H$_2$O$_2$* dissociation to 2 OH* on Ir(111) with 1.9 ethylcyclopentadienyl (EtCp) per nm², supercell area of 1.61 nm²; harmonic transition-state theory on RPBE//rev-vdW-DF2; log10 of the backward rate constant in s⁻¹ (300 °C, per site at unit coverages) -6.7
the reaction SiH2I2* → SiHI2* + H* on Si-terminated C54-TiSi2(111) precovered with 5.9 I per nm², 1.36 nm² cell; harmonic transition-state theory on optB88-vdW//rev-vdW-DF2 (remark: the same calculation in rev-vdW-DF2 missed its lab check on clean surfaces' barriers; the surface itself rearranges; the layer rearranges into a higher form than its reference, and a lower one may exist; the layer has a lower arrangement that the search missed; only an estimate, as no saddle converged); log10 of the backward rate constant in s⁻¹ (300 °C, per site at unit coverages) 1.7
reaction RhCp(CO)2* → Rh(cyclo[CCHCHCHCH])(CO)2* + H* on Rh(211); harmonic transition-state theory on rev-vdW-DF2 (remark: this method missed its lab check on barriers; an adsorbate's ring lies on the surface, and has nearly left its metal; the barrier may be too low, as DFT didn't follow the whole path; it probably has a faster way to split); log10 of the backward rate constant in s⁻¹ (300 °C, per site at unit coverages) 8.9
reaction Si2H6* → 2 SiH3* on Ru/Si-terminated CsCl-type RuSi(110) precovered with 6.2 CO per nm², supercell area of 0.97 nm²; harmonic transition-state theory on rev-vdW-DF2 (remark: this method missed its lab check on clean surfaces' barriers); log10 of the backward rate constant in s⁻¹ (300 °C, per site at unit coverages) -6.8; log10 of the reaction probability per collision from the gas (300 °C, if the layer doesn't block it) -5.4
CH$_3$OH* → CH$_3$* + OH* over Mo(110) precovered with acetylacetonate at 2.3 nm⁻², 1.75 nm² cell, acac: acetylacetonate; harmonic transition-state theory on optB88-vdW//rev-vdW-DF2 (remark: the same calculation in rev-vdW-DF2 missed its lab check on clean surfaces' barriers; the layer rearranges into a lower form than its reference; the layer has a lower arrangement that the search missed; the barrier may be too low, as DFT didn't follow the whole path); log10 of the backward rate constant in s⁻¹ (300 °C, per site at unit coverages) -10.7
elementary step Si$_3$H$_8$* → SiH$_3$SiH$_2$SiH$_2$* + H* on the Si-terminated (10-12) surface of TaSi$_2$ at a preadsorbed Si coverage of 11.8 nm⁻², supercell area of 1.53 nm²; harmonic transition-state theory on RPBE//rev-vdW-DF2; log10 of the backward rate constant in s⁻¹ (300 °C, per site at unit coverages) -2.1; log10 of the reaction probability per collision from the gas (300 °C) -12.5
reaction Sc(cyclo[CCHCHCHCH])Cp2* → ScCp2* + cyclo[CCHCHCHCH]* on Sc/Si-terminated ScSi(010) (axes c < a < b); harmonic transition-state theory on r²SCAN+rVV10//rev-vdW-DF2 (remark: the same calculation in rev-vdW-DF2 missed its lab check on barriers; the saddle has no imaginary mode on a rigid slab; the barrier may be too low, as DFT didn't follow the whole path); log10 of the backward rate constant in s⁻¹ (300 °C, per site at unit coverages) 5.6
reaction Ni(CH2CHCH2)(Cp)* → Ni(cyclo[CCHCHCHCH])(CH2CHCH2)* + H* on Ni/Si-terminated NiSi(010) (axes b < a < c); harmonic transition-state theory on optB88-vdW//rev-vdW-DF2 (remark: the same calculation in rev-vdW-DF2 missed its lab check on barriers; an adsorbate's ring lies on the surface, and has nearly left its metal; the barrier may be far too high, as the path may not begin at the reactant's lowest pose); log10 of the backward rate constant in s⁻¹ (300 °C, per site at unit coverages) -2.8
reaction Ru(EtCp)2* → Ru(EtCp)* + (EtCp)* on Al/Ru-terminated RuAl(110); harmonic transition-state theory on RPBE//rev-vdW-DF2 (remark: the saddle is mainly another motion than the bond's breaking); log10 of the backward rate constant in s⁻¹ (300 °C, per site at unit coverages) -15.8; log10 of the reaction probability per collision from the gas (300 °C) -27.7
Si$_2$H$_6$* → SiH$_3$SiH$_2$* + H*, Co/Si-terminated CoSi(100), 3.2 Me-amd nm⁻² precoverage, 1.56 nm² cell, Me-amd: N,N'-dimethylacetamidinate; harmonic transition-state theory on rev-vdW-DF2 (remark: this method missed its lab check on clean surfaces' barriers; the layer rearranges into a lower form than its reference; the layer has a lower arrangement that the search missed); log10 of the backward rate constant in s⁻¹ (300 °C, per site at unit coverages) 12.1
the reaction Ir(CO)* → Ir* + CO* on Si-terminated IrSi(011) (axes b < a < c) precovered with 15.3 Si per nm², 1.57 nm² cell; harmonic transition-state theory on r²SCAN+rVV10//rev-vdW-DF2 (remark: the same calculation in rev-vdW-DF2 missed its lab check on clean surfaces' barriers; the surface itself rearranges; an adsorbed state may be short-lived; the barrier may be far too high, as the path may not begin at the reactant's lowest pose; the layer is metastable; only an estimate, as no saddle converged); log10 of the backward rate constant in s⁻¹ (300 °C, per site at unit coverages) 10.7
Al(C$_2$H$_5$)$_2$I* dissociating to Al(C$_2$H$_5$)$_2$* + I* on Al/Cu-terminated θ-CuAl$_2$(101); harmonic transition-state theory on rev-vdW-DF2 (remark: this method missed its lab check on barriers; no saddle was found on the path); log10 of the backward rate constant in s⁻¹ (300 °C, per site at unit coverages) 13.1; log10 of the reaction probability per collision from the gas (300 °C) 0.0